DFT results

La3Ru8B6 (Fmmm) / DFT (r2SCAN) / La 5d projected DOS at the Fermi level (states/eV per La atom): 0.28 / La 4f projected DOS at the Fermi level (states/eV per La atom): 0.089 / Ru 4d projected DOS at the Fermi level (states/eV per Ru atom): 1.12 / B 2p projected DOS at the Fermi level (states/eV per B atom): 0.21